Computed values

LDA predicts that the (100) surface of rutile SnO2 (space group P42/mnm) (9.5 Å film) has an E_vac − E_CBM of 6.76 eV. Experiment gives SnO2 (P42/mnm) an electron affinity of 4.5 eV.